Relaxed structures from a DFT study of these cases:
- an O vacancy with added NH near the interface of monoclinic HfO2(001) on amorphous SiO2
- an O vacancy near the interface of monoclinic HfO2(001) on amorphous SiO2

They can include metastable forms and reference structures, such as a clean host or a free molecule. Learned potentials proposed many of the starting structures, and made any amorphous part.

A periodic cell (HHf50NO177Si39, charge +2), relaxed in r2SCAN:
268
Lattice="11.4649 0 0 0.1224 11.5557 0 0 0 26.6217" pbc="T T T"
O 0.548 4.067 0.048
O 10.495 1.829 0.1
O 2.896 8.629 0.103
O 7.946 8.828 0.11
O 3.451 11.303 0.099
O 1.19 6.723 0.211
O 6.142 4.143 0.295
O 2.794 2.276 0.522
O 9.661 5.283 0.54
O 0.603 9.299 0.523
O 7.46 0.234 0.631
Hf 5.687 11.384 0.656
O 5.474 6.978 0.774
Hf 3.558 6.761 0.939
Hf 10.006 9.005 0.964
Hf 0.788 2.221 1.207
Hf 7.758 4.484 1.217
Hf 9.136 0.775 1.389
Hf 4.723 3.174 1.37
Hf 0.144 5.572 1.571
Hf 2.415 10.083 1.554
Hf 6.833 7.986 1.666
O 1.194 0.295 1.785
O 8.305 2.678 1.801
O 3.601 4.879 1.756
O 5.843 9.712 1.887
O 10.645 7.346 2.009
O 5.479 1.441 2.369
O 10.144 10.681 2.413
O 0.923 3.761 2.542
O 7.763 6.155 2.459
O 3.296 8.339 2.586
O 10.821 1.742 2.735
O 8.622 8.664 2.721
O 6.303 4.021 2.814
O 1.675 6.268 2.839
O 3.858 10.955 2.799
O 10.345 5.109 3.243
O 8.157 0.551 3.291
O 3.556 2.841 3.252
O 1.266 9.725 3.312
O 5.913 7.576 3.51
Hf 0.339 11.543 3.644
Hf 7.145 2.28 3.657
Hf 2.626 4.605 3.684
Hf 9.504 6.959 3.692
Hf 4.841 9.332 3.742
Hf 3.982 1.039 4.022
Hf 10.866 3.339 4.133
Hf 6.331 5.678 4.146
Hf 1.782 7.914 4.138
Hf 8.679 10.291 4.084
O 1.944 0.781 4.416
O 8.858 3.036 4.497
O 4.329 5.397 4.466
O 6.661 10.036 4.452
O 11.234 7.559 4.577
O 5.873 1.294 5.041
O 1.313 3.607 5.107
O 8.227 5.913 5.115
O 10.563 10.522 5.066
O 3.66 8.226 5.181
O 11.149 1.45 5.332
O 6.597 3.764 5.377
O 2.067 6.048 5.426
O 8.943 8.371 5.371
O 4.369 10.689 5.374
O 3.606 1.997 5.946
O 8.293 11.277 5.939
O 10.503 4.366 5.968
O 1.39 8.902 6.016
O 5.97 6.56 6.068
Hf 1.599 1.711 6.268
Hf 8.483 4.05 6.315
Hf 3.947 6.342 6.347
Hf 10.852 8.608 6.333
Hf 6.292 10.952 6.278
Hf 9.915 0.411 6.69
Hf 5.339 2.728 6.694
Hf 0.772 5.037 6.761
Hf 7.709 7.337 6.764
Hf 3.137 9.631 6.763
O 2.101 11.382 7.037
O 8.977 2.233 7.124
O 4.346 4.501 7.122
O 6.697 9.099 7.096
O 11.315 6.83 7.241
O 6.229 1.034 7.664
O 1.666 3.342 7.717
O 10.902 10.269 7.672
O 8.579 5.651 7.771
O 4.011 7.92 7.794
O 0.105 1.291 7.945
O 4.789 10.51 7.95
O 7.021 3.629 7.985
O 2.445 5.906 8.047
O 9.361 8.197 8.018
O 8.856 0.101 8.519
O 4.348 2.439 8.581
O 11.178 4.7 8.657
O 6.676 7.039 8.719
O 2.108 9.304 8.732
Hf 7.924 1.88 8.884
Hf 3.328 4.156 8.932
Hf 5.685 8.803 8.931
Hf 1.095 11.105 8.869
Hf 10.235 6.503 9.043
Hf 4.731 0.584 9.273
Hf 9.396 9.847 9.309
Hf 0.159 2.865 9.356
Hf 7.117 5.195 9.405
Hf 2.487 7.439 9.411
O 2.716 0.338 9.584
O 7.413 9.6 9.677
O 9.638 2.448 9.884
O 5.071 4.918 9.852
O 0.5 7.158 9.957
O 11.29 10.068 10.245
O 6.614 0.853 10.264
O 2.058 3.09 10.293
O 8.963 5.402 10.396
O 0.47 0.958 10.53
O 7.327 3.309 10.532
O 4.371 7.754 10.466
O 5.19 10.227 10.517
O 2.763 5.566 10.641
O 9.581 7.965 10.709
O 4.338 1.519 11.134
O 9.002 11.002 11.108
O 11.289 3.785 11.306
Hf 2.34 1.128 11.492
O 6.692 6.081 11.55
O 2.096 8.466 11.54
Hf 9.214 3.647 11.601
Hf 4.714 5.883 11.618
Hf 7.114 10.531 11.554
Hf 11.337 8.381 11.684
Hf 10.627 0.051 11.848
Hf 6.146 2.217 11.794
Hf 1.621 4.437 11.96
Hf 4.099 9.432 12.004
O 2.89 10.886 12.085
O 7.401 8.768 12.309
Hf 8.324 7.056 12.374
O 4.931 3.829 12.494
O 1.65 7.434 12.502
O 10.914 9.922 12.774
O 7.25 0.729 12.884
O 2.521 2.806 12.877
N 9.745 1.764 12.953
O 0.765 0.641 13.149
O 7.574 3.135 13.054
O 9.446 4.979 13.071
O 5.48 10.559 13.089
O 3.194 5.47 13.194
O 10.427 7.217 13.158
O 4.176 7.71 13.157
O 0.632 5.264 13.446
H 10.519 2.04 13.554
Si 3.982 3.03 13.58
O 4.772 1.563 13.669
Si 8.223 1.791 13.731
Si 2.84 6.959 13.683
Si 10.627 5.733 13.893
Si 5.066 0.039 14.315
O 8.048 6.946 14.334
O 1.589 9.818 14.288
Si 0.855 11.29 14.493
O 3.83 3.564 15.045
O 2.261 7.399 15.107
O 3.941 10.954 15.065
O 10.82 11.079 15.113
O 8.13 1.778 15.347
O 6.172 0.226 15.442
O 10.542 5.426 15.476
O 8.95 9.145 15.485
Si 1.573 8.814 15.578
O 1.586 0.44 15.696
Si 8.229 7.694 15.747
O 11.487 8.661 15.955
Si 10.319 9.809 16.016
Si 6.844 1.414 16.316
Si 2.932 11.119 16.321
O 5.892 2.726 16.45
O 6.784 7.868 16.413
Si 4.527 3.611 16.504
O 2.42 9.614 16.714
O 4.741 5.184 16.757
O 9.081 6.904 16.898
Si 10.319 5.879 17.035
O 3.494 0.351 17.532
O 3.437 3.002 17.514
O 10.149 10.318 17.516
O 0.196 6.612 17.553
O 4.586 7.737 17.643
O 7.165 0.821 17.774
Si 6.099 8.336 17.789
Si 4.213 6.179 17.934
O 6.335 9.924 17.853
O 2.638 6.021 18.125
O 10.059 4.707 18.16
Si 3.076 1.689 18.377
O 1.505 1.603 18.687
Si 1.224 6.402 18.782
Si 7.005 11.087 18.761
Si 10.03 10.58 19.099
O 5.008 5.677 19.242
O 6.674 7.714 19.183
O 8.438 10.694 19.42
O 10.713 0.369 19.456
Si 10.729 4.394 19.649
O 1.359 7.753 19.631
O 3.993 1.751 19.684
O 0.665 5.206 19.708
Si 0.371 1.454 19.845
O 11.039 2.843 19.913
O 10.738 9.372 19.916
O 5.891 11.344 19.894
Si 6.168 6.447 20.058
O 7.405 5.465 20.319
Si 0.727 8.938 20.504
O 1.795 10.168 20.465
Si 4.803 0.796 20.703
O 9.808 4.856 20.896
O 1.147 1.033 21.225
O 5.854 1.709 21.503
Si 8.35 5.003 21.547
O 5.486 6.829 21.487
O 3.647 0.04 21.581
Si 2.168 11.273 21.609
O 5.241 4.191 21.97
O 7.769 3.583 22.134
O 0.558 8.485 22.054
Si 6.265 2.997 22.363
Si 5.051 5.693 22.558
O 8.325 6.162 22.707
O 1.693 10.629 23.044
O 3.558 5.817 23.102
Si 0.749 9.329 23.418
O 6.071 2.47 23.896
O 6.014 5.806 23.857
Si 7.409 6.573 23.997
O 10.772 9.777 23.977
O 10.138 0.68 24.327
O 7.137 8.139 24.256
O 11.248 2.969 24.408
O 1.717 4.673 24.356
O 8.278 10.407 24.507
O 3.539 1.408 24.587
Si 3.231 5.159 24.551
O 1.355 8.4 24.599
O 10.715 5.484 24.76
Si 9.809 10.751 24.805
Si 4.818 2.413 24.89
O 4.14 3.868 24.943
Si 0.342 4.343 25.055
Si 11.098 1.598 25.197
O 8.144 5.997 25.336
Si 7.281 9.39 25.286
O 1.132 1.062 25.687
O 3.466 6.205 25.707
O 5.943 10.167 25.714
Si 9.693 6.193 25.782
Si 2.77 1.074 25.975
O 10.148 7.703 26.015
Si 1.397 8.207 26.193
O 5.226 1.804 26.365
O 9.978 10.759 26.431

A periodic cell (HHf50NO177Si39), relaxed in r2SCAN:
268
Lattice="11.4649 0 0 0.1224 11.5557 0 0 0 26.6217" pbc="T T T"
O 10.504 1.844 0.109
O 0.533 4.087 0.057
O 2.899 8.646 0.098
O 7.954 8.837 0.104
O 3.462 11.33 0.08
O 1.182 6.738 0.212
O 6.19 4.166 0.298
O 2.799 2.307 0.506
O 9.658 5.321 0.514
O 0.608 9.323 0.516
O 7.472 0.267 0.617
Hf 5.7 11.415 0.678
O 5.473 7.022 0.768
Hf 3.562 6.789 0.976
Hf 10.016 9.028 0.978
Hf 0.798 2.247 1.22
Hf 7.791 4.505 1.245
Hf 9.144 0.795 1.402
Hf 4.757 3.2 1.371
Hf 2.433 10.114 1.547
Hf 0.152 5.594 1.583
Hf 6.848 7.999 1.676
O 1.214 0.327 1.768
O 8.342 2.702 1.813
O 3.645 4.901 1.752
O 5.888 9.745 1.888
O 10.656 7.368 2.003
O 5.504 1.464 2.352
O 10.159 10.704 2.402
O 0.944 3.79 2.541
O 7.778 6.183 2.463
O 3.324 8.378 2.572
O 10.843 1.764 2.742
O 8.642 8.687 2.726
O 6.329 4.039 2.824
O 1.719 6.292 2.804
O 3.891 10.989 2.767
O 3.583 2.872 3.228
O 10.35 5.131 3.228
O 8.167 0.574 3.283
O 1.28 9.757 3.272
O 5.923 7.604 3.5
Hf 0.25 0.025 3.654
Hf 7.184 2.318 3.686
Hf 2.66 4.636 3.691
Hf 9.528 6.992 3.715
Hf 4.876 9.376 3.743
Hf 4.012 1.075 4.022
Hf 1.81 7.952 4.125
Hf 8.71 10.323 4.098
Hf 10.897 3.373 4.155
Hf 6.357 5.71 4.172
O 1.974 0.819 4.397
O 8.893 3.051 4.515
O 4.359 5.421 4.467
O 6.697 10.049 4.46
O 11.264 7.575 4.564
O 5.906 1.341 5.031
O 10.588 10.577 5.043
O 1.348 3.662 5.092
O 8.26 5.954 5.115
O 3.69 8.274 5.157
O 11.19 1.495 5.339
O 4.415 10.752 5.341
O 6.644 3.812 5.39
O 2.102 6.108 5.402
O 8.992 8.414 5.384
O 3.639 2.067 5.906
O 1.406 8.992 5.914
O 8.324 11.335 5.928
O 10.537 4.42 5.952
O 5.999 6.624 6.053
Hf 1.634 1.764 6.282
Hf 10.897 8.648 6.345
Hf 6.327 10.985 6.291
Hf 8.522 4.085 6.353
Hf 3.968 6.395 6.367
Hf 9.949 0.446 6.714
Hf 5.365 2.776 6.71
Hf 3.149 9.682 6.734
Hf 0.812 5.104 6.773
Hf 7.741 7.374 6.794
O 2.164 11.462 7.014
O 4.41 4.564 7.117
O 6.773 9.16 7.113
O 9.041 2.278 7.155
O 11.371 6.9 7.247
O 10.927 10.308 7.631
O 6.271 1.076 7.654
O 1.691 3.394 7.692
O 8.62 5.686 7.763
O 4.053 7.987 7.767
O 4.833 10.549 7.923
O 0.15 1.319 7.952
O 7.073 3.653 8.007
O 2.487 5.958 8.022
O 9.394 8.22 8.063
O 8.88 0.111 8.538
O 4.341 2.47 8.535
O 2.051 9.33 8.496
O 11.191 4.758 8.611
O 6.712 7.074 8.688
Hf 7.979 1.914 8.924
Hf 3.387 4.256 8.949
Hf 1.129 11.131 8.871
Hf 5.717 8.845 8.954
Hf 10.28 6.561 9.1
Hf 4.795 0.626 9.255
Hf 0.21 2.95 9.347
Hf 7.18 5.25 9.441
Hf 2.544 7.586 9.446
Hf 9.426 9.856 9.377
O 2.774 0.31 9.6
O 5.154 4.934 9.844
O 7.426 9.574 9.764
O 9.718 2.401 9.919
O 0.565 7.17 9.974
O 11.3 10.161 10.18
O 6.661 0.883 10.257
O 2.081 3.235 10.265
O 9.009 5.495 10.393
O 4.466 7.788 10.397
O 0.551 1.078 10.543
O 5.159 10.281 10.525
O 7.43 3.34 10.559
O 2.877 5.655 10.594
O 9.764 8.026 10.802
O 4.393 1.643 11.04
O 2.152 8.887 11.081
O 11.3 3.945 11.214
O 9.019 10.956 11.179
Hf 2.447 1.274 11.429
O 6.755 6.182 11.518
Hf 4.759 5.959 11.602
Hf 7.084 10.512 11.641
Hf 10.552 0.322 11.737
Hf 9.281 3.609 11.687
Hf 0.2 8.375 11.724
Hf 6.196 2.262 11.81
Hf 3.868 9.518 11.918
Hf 1.577 4.656 11.974
O 2.897 11.164 12.31
O 5.016 3.904 12.431
Hf 8.448 7.075 12.39
O 7.555 8.821 12.429
O 1.505 6.902 12.521
O 11.367 10.231 12.68
N 9.688 1.837 12.813
O 2.536 2.924 12.811
O 7.212 0.734 12.9
O 4.012 7.747 13.012
O 7.539 3.17 13.132
O 9.42 5.073 13.061
O 5.412 10.585 13.08
O 3.327 5.39 13.215
O 10.554 7.226 13.25
O 0.633 0.771 13.323
Si 3.994 3.197 13.51
O 4.784 1.687 13.57
O 0.516 4.843 13.624
Si 2.743 6.868 13.571
Si 8.256 1.801 13.691
H 0.51 1.544 13.892
Si 10.657 5.689 13.942
O 1.574 9.438 14.137
Si 4.967 0.143 14.218
Si 0.577 10.818 14.195
O 8.029 6.893 14.352
O 10.569 10.632 14.931
O 3.749 11.241 14.937
O 3.868 3.574 15.033
O 2.324 7.178 15.105
O 8.116 1.716 15.319
O 6.034 0.259 15.409
O 10.504 5.458 15.543
Si 1.666 8.597 15.545
O 1.309 11.514 15.576
Si 8.104 7.435 15.852
O 8.971 8.806 15.909
O 0.154 8.521 16.085
Si 10.357 9.568 16.124
Si 2.731 11.042 16.16
Si 6.81 1.386 16.259
O 6.624 7.734 16.405
O 5.889 2.716 16.501
Si 4.502 3.568 16.509
O 2.613 9.456 16.535
O 4.68 5.129 16.862
O 8.729 6.449 17.01
Si 10.148 5.693 17.107
O 3.141 0.29 17.441
O 3.363 2.929 17.454
O 10.353 10.322 17.537
O 7.147 0.741 17.702
O 4.437 7.699 17.659
O 11.331 6.588 17.765
Si 5.958 8.277 17.758
O 6.241 9.862 17.807
O 2.442 6.001 18.03
Si 4.041 6.149 17.95
O 10.054 4.428 18.161
Si 2.927 1.636 18.307
O 1.375 1.701 18.729
Si 6.985 11.012 18.676
Si 1.07 6.332 18.81
Si 10.041 10.526 19.095
O 6.528 7.683 19.169
O 4.755 5.718 19.338
O 8.426 10.579 19.299
O 10.659 0.323 19.559
O 3.914 1.601 19.568
Si 10.673 4.281 19.688
O 0.62 5.082 19.731
O 1.298 7.652 19.692
Si 0.315 1.417 19.925
O 5.932 11.313 19.867
O 10.703 9.317 19.955
O 10.947 2.77 20.146
Si 6.01 6.438 20.058
O 7.245 5.431 20.274
Si 0.69 8.873 20.53
O 1.778 10.087 20.466
Si 4.778 0.742 20.619
O 9.696 4.887 20.828
O 1.17 0.96 21.243
O 5.754 1.749 21.408
Si 8.239 5.013 21.48
O 5.434 6.853 21.524
O 3.788 11.514 21.534
Si 2.189 11.195 21.594
O 5.17 4.214 21.995
O 7.694 3.583 22.08
O 0.528 8.447 22.087
Si 6.191 2.996 22.314
Si 5.01 5.716 22.595
O 8.24 6.184 22.629
O 1.738 10.568 23.041
O 3.524 5.854 23.147
Si 0.754 9.308 23.433
O 6.036 2.432 23.836
O 5.994 5.828 23.876
Si 7.391 6.602 23.964
O 10.793 9.806 23.982
O 7.12 8.167 24.242
O 10.134 0.699 24.331
O 11.213 2.994 24.42
O 1.733 4.623 24.381
O 8.29 10.41 24.5
O 3.528 1.434 24.577
Si 3.227 5.162 24.589
O 1.353 8.379 24.607
O 10.751 5.528 24.751
Si 9.815 10.766 24.812
Si 4.819 2.418 24.878
O 4.178 3.889 24.939
Si 0.338 4.356 25.067
Si 11.092 1.616 25.206
O 8.18 6.03 25.264
Si 7.282 9.407 25.29
O 1.133 1.083 25.666
O 3.45 6.201 25.747
O 5.954 10.197 25.718
Si 9.709 6.233 25.761
Si 2.767 1.1 25.972
O 10.158 7.743 26.001
Si 1.397 8.219 26.206
O 5.242 1.829 26.349
O 9.983 10.776 26.43

A periodic cell (HHf50NO177Si39), relaxed in r2SCAN:
268
Lattice="11.4649 0 0 0.1224 11.5557 0 0 0 26.6217" pbc="T T T"
O 10.488 1.845 0.103
O 0.53 4.089 0.052
O 2.877 8.652 0.093
O 7.934 8.849 0.116
O 3.446 11.328 0.089
O 1.169 6.74 0.204
O 6.146 4.172 0.301
O 2.775 2.304 0.512
O 9.644 5.304 0.535
O 0.585 9.319 0.514
O 7.447 0.262 0.624
Hf 5.673 11.414 0.694
O 5.456 7.022 0.758
Hf 3.545 6.79 0.955
Hf 9.993 9.026 0.98
Hf 0.776 2.242 1.222
Hf 7.755 4.501 1.24
Hf 9.12 0.796 1.403
Hf 4.724 3.202 1.387
Hf 0.133 5.592 1.585
Hf 2.406 10.108 1.552
Hf 6.823 7.996 1.682
O 1.189 0.322 1.775
O 8.306 2.697 1.806
O 3.609 4.907 1.751
O 5.856 9.737 1.893
O 10.631 7.364 2.003
O 5.473 1.456 2.364
O 10.13 10.699 2.401
O 0.914 3.782 2.544
O 7.749 6.174 2.464
O 3.292 8.364 2.569
O 10.813 1.757 2.741
O 8.615 8.679 2.726
O 6.295 4.032 2.824
O 1.68 6.284 2.821
O 3.861 10.978 2.775
O 3.547 2.865 3.234
O 10.331 5.127 3.236
O 8.142 0.569 3.287
O 1.25 9.747 3.276
O 5.891 7.59 3.501
Hf 0.215 0.014 3.657
Hf 7.145 2.306 3.689
Hf 2.622 4.63 3.701
Hf 9.497 6.981 3.714
Hf 4.839 9.361 3.751
Hf 3.976 1.065 4.031
Hf 1.777 7.943 4.132
Hf 8.671 10.312 4.1
Hf 10.862 3.364 4.157
Hf 6.322 5.697 4.176
O 1.94 0.799 4.407
O 8.857 3.05 4.504
O 4.324 5.401 4.477
O 6.658 10.04 4.459
O 11.231 7.569 4.564
O 5.87 1.325 5.037
O 10.553 10.561 5.047
O 1.314 3.646 5.102
O 8.226 5.938 5.118
O 3.654 8.257 5.163
O 11.153 1.479 5.339
O 6.604 3.791 5.389
O 2.067 6.089 5.418
O 8.954 8.396 5.376
O 4.376 10.735 5.35
O 3.599 2.053 5.91
O 1.369 8.98 5.925
O 8.284 11.307 5.931
O 10.502 4.39 5.964
O 5.962 6.598 6.059
Hf 1.595 1.746 6.289
Hf 10.856 8.628 6.345
Hf 6.284 10.968 6.3
Hf 8.483 4.065 6.351
Hf 3.932 6.364 6.383
Hf 9.91 0.426 6.712
Hf 5.323 2.756 6.72
Hf 3.114 9.66 6.748
Hf 0.778 5.071 6.79
Hf 7.707 7.354 6.792
O 2.141 11.452 7.039
O 8.972 2.244 7.129
O 4.37 4.539 7.141
O 6.722 9.132 7.104
O 11.322 6.865 7.234
O 10.888 10.285 7.645
O 6.218 1.055 7.661
O 1.659 3.36 7.714
O 8.582 5.661 7.771
O 4.014 7.962 7.773
O 4.788 10.526 7.936
O 0.105 1.299 7.952
O 7.022 3.635 8
O 2.452 5.925 8.046
O 9.357 8.202 8.037
O 8.836 0.092 8.525
O 4.287 2.438 8.548
O 2.016 9.306 8.514
O 11.158 4.716 8.623
O 6.676 7.045 8.692
Hf 7.919 1.883 8.908
Hf 1.095 11.121 8.877
Hf 3.328 4.215 8.981
Hf 5.678 8.817 8.951
Hf 10.237 6.524 9.075
Hf 4.716 0.603 9.289
Hf 0.163 2.905 9.377
Hf 7.108 5.216 9.44
Hf 9.393 9.839 9.358
Hf 2.506 7.561 9.459
O 2.718 0.255 9.664
O 7.405 9.55 9.73
O 9.638 2.459 9.865
O 5.1 4.898 9.867
O 0.54 7.104 9.925
O 11.277 10.119 10.201
O 6.603 0.844 10.259
O 2.029 3.182 10.307
O 8.964 5.415 10.406
O 4.442 7.739 10.402
O 0.472 0.994 10.55
O 7.338 3.302 10.544
O 5.149 10.237 10.52
O 2.836 5.608 10.645
O 9.702 7.934 10.734
O 4.326 1.618 11.077
O 2.126 8.835 11.12
O 8.987 10.978 11.14
O 11.254 3.895 11.254
Hf 2.331 1.203 11.526
O 6.716 6.12 11.534
Hf 9.21 3.631 11.604
Hf 4.715 5.915 11.643
Hf 7.077 10.476 11.611
Hf 0.13 8.246 11.716
Hf 6.14 2.2 11.806
Hf 10.773 11.518 11.832
Hf 3.873 9.458 11.909
Hf 1.557 4.594 12.033
Hf 8.422 7.033 12.372
O 7.541 8.769 12.369
O 3.041 11.136 12.355
O 4.996 3.849 12.496
O 1.469 6.87 12.589
O 11.031 9.826 12.726
O 2.53 2.882 12.845
O 7.253 0.696 12.885
N 9.75 1.741 12.911
O 4.015 7.708 13.022
O 7.567 3.097 13.068
O 9.348 4.944 13.104
O 5.485 10.517 13.09
O 0.728 0.645 13.158
O 10.495 7.069 13.174
O 3.29 5.385 13.288
H 10.537 2.023 13.492
Si 3.985 3.091 13.55
O 4.772 1.586 13.62
Si 2.723 6.878 13.609
Si 8.24 1.754 13.708
O 0.469 4.757 13.664
Si 10.591 5.584 13.945
Si 5.038 0.04 14.254
O 1.622 9.796 14.275
O 8.084 6.944 14.357
Si 0.862 11.264 14.468
O 3.841 3.492 15.065
O 2.301 7.384 15.094
O 3.948 10.983 15.092
O 10.818 11.032 15.068
O 8.156 1.743 15.335
O 6.14 0.251 15.404
O 10.415 5.397 15.549
O 8.955 9.142 15.545
Si 1.609 8.78 15.555
O 1.555 0.403 15.708
Si 8.227 7.688 15.761
O 11.518 8.64 15.953
Si 10.352 9.786 16.009
Si 6.849 1.401 16.276
Si 2.922 11.104 16.318
O 6.764 7.871 16.404
O 5.933 2.735 16.475
Si 4.545 3.584 16.501
O 2.435 9.589 16.708
O 4.735 5.164 16.761
O 9.037 6.931 16.979
Si 10.256 5.879 17.083
O 3.464 2.987 17.534
O 10.232 10.339 17.507
O 3.442 0.325 17.568
O 0.157 6.591 17.583
O 4.566 7.717 17.648
O 7.17 0.795 17.739
Si 6.076 8.326 17.776
Si 4.194 6.157 17.925
O 6.291 9.915 17.865
O 2.618 6 18.136
O 10.009 4.715 18.229
Si 3.062 1.683 18.382
O 1.486 1.65 18.703
Si 7.005 11.08 18.732
Si 1.205 6.388 18.788
Si 10.045 10.583 19.079
O 4.989 5.665 19.244
O 6.654 7.707 19.176
O 8.445 10.671 19.374
O 10.704 0.378 19.484
O 1.353 7.742 19.638
O 3.97 1.737 19.7
Si 10.71 4.4 19.692
O 0.652 5.203 19.738
Si 0.364 1.466 19.862
O 10.741 9.377 19.916
O 5.924 11.367 19.897
O 11.019 2.848 19.971
Si 6.146 6.444 20.05
O 7.391 5.471 20.327
Si 0.726 8.936 20.5
O 1.801 10.161 20.464
Si 4.808 0.794 20.701
O 9.799 4.87 20.948
O 1.161 1.029 21.228
O 5.837 1.725 21.515
O 5.464 6.836 21.479
O 3.661 0.018 21.581
Si 8.329 5.027 21.566
Si 2.178 11.265 21.606
O 5.217 4.206 21.979
O 0.55 8.491 22.053
O 7.746 3.606 22.154
Si 6.243 3.014 22.375
Si 5.029 5.711 22.562
O 8.294 6.2 22.708
O 1.699 10.625 23.04
O 3.537 5.842 23.104
Si 0.737 9.339 23.417
O 6.056 2.491 23.906
O 5.994 5.833 23.857
Si 7.384 6.608 24.006
O 10.761 9.807 23.958
O 10.122 0.702 24.329
O 7.102 8.172 24.266
O 11.236 2.987 24.414
O 1.698 4.696 24.359
O 8.267 10.42 24.503
O 3.527 1.438 24.587
Si 3.211 5.187 24.561
O 1.332 8.408 24.596
O 10.695 5.501 24.758
Si 9.797 10.768 24.806
Si 4.802 2.44 24.904
O 4.129 3.898 24.934
Si 0.324 4.363 25.064
Si 11.087 1.613 25.205
O 8.131 6.028 25.329
Si 7.262 9.421 25.304
O 1.121 1.068 25.668
O 3.447 6.234 25.71
O 5.93 10.205 25.726
Si 9.679 6.219 25.784
Si 2.755 1.098 25.977
O 10.133 7.73 26.006
Si 1.377 8.224 26.195
O 5.212 1.838 26.373
O 9.968 10.773 26.424
